First-principles data

the reaction Al(N(CH3)2)Br* → Al(N(CH3)2)* + Br* on Al-terminated Al3Ta(110) was studied in harmonic transition-state theory on rev-vdW-DF2 (remark: this method missed its lab check on barriers), where its log10 of the forward rate constant in s⁻¹ (200 °C) equals 5.7, its log10 of the forward rate constant in s⁻¹ (300 °C) equals 7.0, its log10 of the forward rate constant in s⁻¹ (400 °C) equals 7.8 and its log10 of the backward rate constant in s⁻¹ (300 °C, per site at unit coverages) equals 13.0.
electron-impact ion-pair formation from gas-phase BHCl2 giving BCl2⁺ and H⁻ was studied in ωB97M-V//ωB97X-D3(BJ) (remark: not checked against measurements), where its thermochemical threshold energy at 0 K equals 10.95 eV.
An In atom (neighbours O at 2.10, 2.15, 2.15, 2.16, 2.28 and 2.31 Å; nearest metal Zn at 2.99 Å; 3.07 Å from the defect) at interstitial H (charge 0; as H on metal; nearest metals Zn at 1.7 Å, Zn at 1.8 Å, In at 3.0 Å, In at 3.1 Å and Zn at 3.2 Å) in amorphous In-Zn oxide (In:Zn = 1:1) was studied in r2SCAN (remark: a learned potential made the glass; the structure isn't a minimum in HSE06; this method's Ga and In couplings were 30 to 70% too small in two measured radicals; the isotropic part lacks core polarization; this form is never the stable one in HSE06), where its isotropic ¹¹⁵In hyperfine coupling equals -41.4 MHz, its principal ¹¹⁵In hyperfine value (smallest in size) equals -40.3 MHz, its principal ¹¹⁵In hyperfine value (middle in size) equals -41.6 MHz and its principal ¹¹⁵In hyperfine value (largest in size) equals -42.2 MHz.
Within harmonic transition-state theory on optB88-vdW//rev-vdW-DF2, Ti(HCl)NCl3* → TiNCl3* + HCl* on N/Ti-terminated TiN(100) (remark: the same calculation in rev-vdW-DF2 missed its lab check on barriers; freeing the products takes more than this barrier; only an estimate, as no saddle converged; a reactant or product has no intact minimum) is found to have a log10 of the forward rate constant in s⁻¹ (200 °C) of 10.2, a log10 of the forward rate constant in s⁻¹ (300 °C) of 10.6 and a log10 of the forward rate constant in s⁻¹ (400 °C) of 10.9.
Within rev-vdW-DF2, the reaction Ta(N(CH3)2)5* → Ta(CH3NCH2)(N(CH3)2)4* + H* on N-terminated ε-TaN(10-11) (remark: this method missed its lab check) is found to have an activation barrier from the adsorbed reactant of 0.31 eV and an energy of the transition state relative to the gas-phase reactant of -2.34 eV.
An O atom (bonded to 2 In and 2 Ga at 2.07 to 2.14 Å) in amorphous In-Ga mixed oxide with a molar In-to-Ga ratio of 1:2 (no defects, quench #1) was studied in r2SCAN with semicore states (remark: such values missed their lab check; a learned potential made the glass; the sign means little, as η is near 1), where its quadrupole coupling C_Q of ¹⁷O equals 1.71 MHz.
Within transition-state theory on HSE06-D3(BJ)//r2SCAN+rVV10, MoF6 adsorbed on a full inhibitor layer of (dimethylamino)trimethylsilane (bound by SiMe3(NMe2) + H* → SiC3H9* + C2H7N; 2.7 per nm²), less one molecule per cell, on a-Al2O3 with an OH site density of 7.2 sites/nm² (1.11 nm² supercell, gas pressure 10 Pa) (remark: not checked against measurements; one patch of a glass that a learned potential made; the slab has a lower form; with estimated vibrations) is found to have a log10 of the equilibrium fractional coverage by the intact molecule, ignoring reactions (400 °C) of -7.0.
W_Al in YAl3N4 (space group Cm) (ordered-alloy cell, site 2a, N coordination number 4, mean interatomic distance to these N atoms 1.96 Å) was studied in HSE06, where its distance from the W atom to its nearest neighbour, N (charge 0) equals 1.84 Å, its displacement of the W atom from the lattice site (charge 0) equals 0.43 Å, its distance from the W atom to its nearest neighbour, N (charge -1) equals 1.99 Å and its displacement of the W atom from the lattice site (charge -1) equals 0.56 Å.
interstitial Mg in amorphous TiN (inserted into the largest voids, then relaxed, average over sites) was studied in PBEsol on r2SCAN geometries (remark: not checked against measurements; a learned potential made the glass), where its solution energy (against bulk Mg) equals -0.15 eV.
Within ωB97M-V//ωB97X-D3(BJ), gaseous Al(iBu)2 (name: diisobutylaluminium) (remark: not checked against measurements) is found to have a vertical ionization energy of 6.47 eV, a vertical electron affinity of 0.67 eV, an adiabatic electron affinity of 1.13 eV and an anion vertical detachment energy of 1.36 eV.
Mg(NCO)⁻ formation through loss of neutral NCO in DEA to gaseous Mg(NCO)2 was studied in B2GP-PLYP-D3(BJ)//ωB97X-D3(BJ) (remark: not checked against measurements), where its thermochemical threshold energy at 0 K equals 3.27 eV.
Within rev-vdW-DF2, the surface reaction TiCl4* + H* → TiCl3* + HCl* on the Al-terminated Al3Ti(110) surface (remark: this method missed its lab check) is found to have an activation barrier from the separately adsorbed reactants of 1.89 eV.
An O atom (neighbours Ga at 1.83 Å (which has 4 O), Ga at 1.90 Å (4 O), Zn at 2.08 Å (4 O); 2.48 Å from the defect) at an O vacancy (charge +2; the missing O was bonded to 1 In, 2 Ga and 1 Zn; nearest metals Ga at 2.4 Å, Zn at 2.5 Å, In at 2.5 Å, Ga at 2.8 Å and Ga at 3.6 Å) in amorphous In-Ga-Zn oxide (In:Ga:Zn = 1:2:1) was studied in LAK on r2SCAN geometries (remark: such values missed their lab check; a learned potential made the glass), where its quadrupole coupling C_Q of ¹⁷O equals 5.66 MHz and its field-gradient asymmetry η equals 0.20.
Within r2SCAN ΔSCF on r2SCAN+rVV10 geometries, a Hf atom (bonded to 4 O, and to W of the surface) of intact adsorbed Hf(OMe)4 on pristine tungsten (110) substrate (at a coverage of 0.88/nm²) (remark: not checked against measurements; less sure for a transition metal in a compound) is found to have a core-level Hf 4f7/2 binding-energy shift (relative to Hf bonded to 4 O in gaseous Hf(OMe)4, after adding the adsorbate-free surface's work function) of -1.58 eV, an initial-state part of the Hf 4f7/2 shift (relative to Hf bonded to 4 O in gaseous Hf(OMe)4, after adding the adsorbate-free surface's work function) of 1.48 eV and a final-state (screening) part of the Hf 4f7/2 shift (relative to Hf bonded to 4 O in gaseous Hf(OMe)4, after adding the adsorbate-free surface's work function) of -3.06 eV.
Within PBE0-D3(BJ)//ωB97X-D3(BJ), ion-pair production in the gas phase (e + GeH3(CF3) → GeH3⁺ + CF3⁻ + e) (remark: not checked against measurements) is found to have a thermochemical threshold energy at 0 K of 9.62 eV.
the gas-phase reaction [GaMe2(SH)]2 → 2 GaMe2(SH) was studied in a collision-limit estimate on CCSD(T)//PBE0-D3(BJ) (remark: not checked against measurements), where its log10 of an upper bound on the high-pressure rate constant in s⁻¹ (200 °C) equals 7.1, its log10 of an upper bound on the high-pressure rate constant in s⁻¹ (300 °C) equals 9.3 and its log10 of an upper bound on the high-pressure rate constant in s⁻¹ (400 °C) equals 10.9.